Computed values

r2SCAN+rVV10//rev-vdW-DF2 predicts that the reaction 5 MoH2Cp2(g) + 3 SiCl4(g) + 11 H2(g) → Mo5Si3(s) + 5 CpH(g) + 15/2 C2H4(g) + 5 C2H2(g) + 12 HCl(g) (remark: this method missed its lab check, putting depositions too far uphill) has an electronic energy change of the reaction, ΔE of 18.25 eV, a ΔG at 200 °C with each gas at 1 bar of 9.14 eV, a ΔG at 300 °C with each gas at 1 bar of 7.10 eV and a ΔG at 400 °C with each gas at 1 bar of 5.11 eV. TASK gives As on Ga's site with added H near the interface of Al2O3 on cation-terminated In0.5Ga0.5As(001) (3.1 Å into the In0.5Ga0.5As from interface 1, the upper cation-terminated (001) face of In0.5Ga0.5As against Al2O3) (remark: one site in one model; shallow levels aren't counted; the passivant doesn't stay bonded at the defect; its depth differs with its charge) a stable charge state q at EF = EV (In0.5Ga0.5As) of 1 e and an equilibrium charge state with EF at the conduction band edge of In0.5Ga0.5As of -1 e. ωB97M-V/SMD//B3LYP-D4 predicts that the second transition state in the aqueous cleavage of the Si-O bond of Si(OH)3-OPO(OH)2 (a cluster model of phosphosilicate glass) by HF with H3PO4 (3 further explicit waters, etchant at 1 mol/L, its parts already together, associative path; at this point: Si-O breaks) has a Wiberg bond index of the Si–O bond to the leaving group of 0.25, an intrinsic atomic orbital (IAO) charge on the Si center of 1.95 e and an intrinsic atomic orbital (IAO) charge of the departing oxygen of -1.01 e. HSE06 hybrid DFT gives V_Si close to the interface between pseudomorphic Ge and Si(001) (3.4 Å into the Si from interface 1, at a site bonded to 4 Si) (remark: one site in one model; one charge is only metastable; a nearby site is lower; a lower state of another sort isn't counted; the defect moves or rebonds away from this site; this method missed its lab check) a (-1/-2) charge transition level above the Si VBM of 0.85 eV and an E_CBM(Si) − ε(-1/-2) of 0.28 eV. harmonic transition-state theory on optB88-vdW//rev-vdW-DF2 predicts that decomposition of adsorbed RhCl(CO)2 to adsorbed RhCl(CO) and adsorbed CO on Rh(211) with 7.5 preadsorbed O atoms per nm² (1.07 nm² surface supercell) (remark: the same calculation in rev-vdW-DF2 missed its lab check on clean surfaces' barriers; the layer rearranges into a higher form than its reference, and a lower one may exist; the barrier may be too high, as the path starts above the reactants' lowest state; may be too fast, as any rise to the separated fragments isn't counted) has a lg(k_fwd/s⁻¹) at 200 °C of 7.6, a lg(k_fwd/s⁻¹) at 300 °C of 8.6 and a lg(k_fwd/s⁻¹) at 400 °C of 9.3. r2SCAN+rVV10 predicts that AlMe2(OiPr) adsorbed on bare GaN(10-10) (1.01 intact molecules per nm²) (remark: at best metastable, as a reacted form is lower in r2SCAN+rVV10) has a shortest adsorbate–surface O–Ga distance of 1.93 Å, a shortest adsorbate–surface Al–N distance of 1.93 Å, a largest Al-O bond length change, adsorbed minus free molecule of 0.160 Å, a largest C-O bond length change, adsorbed minus free molecule of 0.047 Å and a largest Al-C bond length change, adsorbed minus free molecule of 0.029 Å. r2SCAN meta-GGA gives a defect pair of a substitutional Zn dopant and interstitial Cr (Zn(Si)–Cr(i)) in diamond cubic Si (space group #227) (spin state with total moment 3 μB for defect charge +1 and 4 μB for defect charge 0) (remark: this method missed its lab check) a (0/1+) defect level above the top of the valence band of 0.29 eV and a (0/1+) defect level below the bottom of the conduction band of 0.48 eV. DD-PBE0 on HSE06 geometries gives B on Mg's site next to Na on Mg's site in MgO (space group Fm-3m) (charge +1, spin 1/2, about C1 symmetry, nucleus: Na with 6 O at 2.20 to 2.28 Å, part of the defect, 2.27 Å from the atom with the most spin) (remark: the isotropic part lacks core polarization) a ²³Na Fermi contact term of -1.60 MHz and an anisotropic ²³Na hyperfine constant b (A∥ = a + 2b) of 2.62 MHz. HSE06 ΔSCF on r2SCAN+rVV10 geometries gives a surface O atom (bonded to 4 La; 1.1 Å below the adsorbate-free surface's top heavy atom) beside reacted EtSH (split into C2H5S (on La) and H (on O)) on bare hexagonal La2O3(0001) (coverage 0.83 per nm²) (remark: its lab check passed, but had no case like this; other products may be lower; a little less sure, as it converged slowly) an O 1s BE (vs. E_vac of the adsorbate-free surface, one-point calibration to experiment) of 532.81 eV. HSE06 ΔSCF on r2SCAN+rVV10 geometries predicts that an O atom (bonded to C, and to Zn of the surface; accepting an H bond from O) of intact adsorbed HCOOH on hydroxylated (0001) surface of wurtzite ZnO with 5.6 bridging OH groups per nm² (adsorbed at a surface density of 0.92 × 10¹⁴ per cm²) (remark: the slab has an unscreened polarization field; the slab's own field lowers the top's lines by roughly 0.2 eV against the substrate's; at best metastable, as a reacted form is lower; a bond of the surface opens) has an O 1s BE (vs. E_vac of the adsorbate-free surface, one-point calibration to experiment) of 534.28 eV and a ΔBE(O 1s) vs. the substrate peak of 1.16 eV. HSE06 on r2SCAN geometries gives a Ga atom (bonded to 5 O; 3.37 Å from the defect) at interstitial H (charge +1; as a hydroxyl; nearest metals Ga at 2.3 Å, In at 2.7 Å, Ga at 3.1 Å, In at 3.3 Å and Ga at 3.3 Å) in amorphous In-Ga oxide (In:Ga = 1:2) (remark: such values missed their lab check; a learned potential made the glass) a gallium-71 quadrupolar coupling C_Q of 15.3 MHz. r2SCAN meta-GGA gives Sr on Al's site in YAG (Y3Al5O12) (space group Ia-3d) (on the 16a site with 6 O neighbours at a mean 1.92 Å) a Q_Bader(Sr), q = +1 of 1.56 e and a Q_Bader(Sr), q = -1 of 1.54 e.